| Formula | Symmetry | Case | Theory | ΔEf [eV/atom] |
|---|---|---|---|---|
| trigonal Ga2RuO6 | P321 | - | r²SCAN | -1.48 |
| monoclinic Na3TbHfO5 | C2/c | - | r²SCAN | -2.91 |
| Zr4C3 | I41/acd | - | r²SCAN | -0.94 |
| tetragonal beryllium silicon nitride (BeSiN2) | P-4m2 | - | r²SCAN | -1.39 |
| tetragonal Mg2Ti3 | P4/nmm | - | r²SCAN | 0.03 |
| Mn4Nb8O7 | Cmmm | - | r²SCAN | -1.60 |
| monoclinic Mn2Au3Si | P2_1/m | - | r²SCAN | -0.21 |
| tetragonal ZrTa2Zn | P4/nmm | nonmagnetic calculation | r²SCAN | -0.06 |
| rhombohedral Hf2Ni9Ge | R3m | - | r²SCAN | -0.37 |
| hexagonal Eu(SH)Br | P6_3mc | - | r2SCAN+rVV10 | -1.50 |
| 2H-LiNbS2 | - | - | r2SCANh | -1.54 |
| CrV3O7 | P-1 | - | r2SCAN+U | -2.46 |
| monoclinic SnV2O5 | Cc | - | r2SCAN+U+rVV10 | -2.27 |
| orthorhombic Li5BiO | P2_12_12_1 | - | r²SCAN | -1.18 |
| tetragonal SrCuN | P4_2/mmc | - | r²SCAN | -0.53 |
| Ta5B4 | P6/mmm | no spin | r²SCAN | -0.76 |
| Mn7FeCo16Si8 | Fm-3m | - | r²SCAN | -0.49 |
| orthorhombic ZrSnO4 | Cmmm | - | r²SCAN | -2.76 |
| orthorhombic Ba2AgO3 | Immm | - | r²SCAN | -2.04 |
| monoclinic CaSmNiFeO6 | Pc | - | HSE | -2.21 |
| orthorhombic Rb6Hg3PbSn2 | Cmcm | - | r2SCAN+rVV10 | -0.25 |
| Ba2SrGe2 | Pnma | - | r²SCAN | -0.64 |
| cubic Co5Ni3 | Pm-3m | - | r²SCAN | 0.01 |
| MnInO3 | R3m | - | r²SCAN | -1.95 |